Simulation summary

Within MS-B86bl, ordered Sc₀.₅In₀.₅N (P3m1, no. 156) (-3% strain applied along the [1-100] axis) is found to have a volume of 15.2 Å³ per atom.
Within HSEsol, Y2Ag4Ga3Si (Amm2) is found to have a density of states within about 0.4 eV of the Fermi level of 0.322 states/eV per atom and an energy of mixing from YAg2Si2 and YAg2Ga2 in the I4/mmm structure of -6.098 meV/atom.
Within r2SCAN, Mo₂CSi (Pmn2₁, no. 31) is found to have an electron-phonon coupling constant λ of 0.967 and an electrons' mean free path at 300 K of 1.980 nm.
CaZrO₃ (calcium zirconium oxide) (R3c, no. 161) was studied in HSE06, where its theoretical smallest direct gap equals 6.198 eV.